Simulation summary

ordered Cs0.5Rb1.5AgP0.5As0.5 (space group Pm) | LDA (remark: doubtful: it includes the strain energy of another functional's geometry) | enthalpy of mixing ΔH_mix from the Amm2 end members Cs4Ag2PAs and Rb4Ag2PAs 5.138 meV/atom